DFT results

HSE06 predicts that the (110) face of V4W3Cr (P4/mmm) (4.3 Å film) has an electronic DOS in a window of about ±0.2 eV centered on the Fermi energy of 1.120 states/eV per atom. PBEsol predicts that Sr2CuAsO (P21/m) has a hole eff. mass (directional harmonic avg.) of 0.255 m_e, a Hill-averaged shear modulus GH of 38.76 GPa, an E_Hill of 96.57 GPa, a frequency of the highest optical mode at Γ in the computed cell of 452.9 cm^-1, a Voigt-Reuss-Hill Poisson ratio ν_VRH of 0.246 and a vL (polycrystal) of 4.656 km/s.